Computed values

With PBE, we obtain for the (11-20) CoRh surface (No. 166) (film thickness 4.0 Å) a ⟨dNN⟩ of 2.434 Å, a z_max − z_min of the slab's atomic positions of 2.532 Å and a minimum nearest-neighbour distance of 2.240 Å.
Calculations on the (110) Pb2SSe surface (No. 123) (film thickness 12.0 Å) with HSEsol yield an IP of 4.8 eV.
Calculations on a V_Pb^0 center in CdPbSSe (No. 160) (28-atom supercell, elemental reference states) with rVV10 yield a ΔEf of 2.3 eV.
Calculations on Zr2BC (No. 166) with AM05 (remark: without LO-TO splitting) yield an ω_max(Γ) of 613 cm⁻¹.
Calculations on a Pb_Ni center in 1T-NiTe2 (No. 164) (1/9 substitution) with LAK (remark: doubtful: it includes the strain energy of another functional's geometry) yield a substitutional energy of 1.6 eV.
Calculations on the (010) surface of SnSi4C2Ge3 (Cm) (5.5 Å film) with PBEsol yield an E_surf of 1.2 J/m2.
Experimentally, bulk SnTe (Fm-3m) has a band gap of 0.18 eV. With HSE06@PBE, we obtain for the (110) rock-salt SnTe surface (film thickness 13.6 Å) a computed lowest direct bandgap of 0.781 eV.
Calculations on the (110) CsCl-type FeTi surface (film thickness 10.3 Å) with MACE-MPA-0 (machine-learned potential) yield an E_surf of 2.4 J/m2.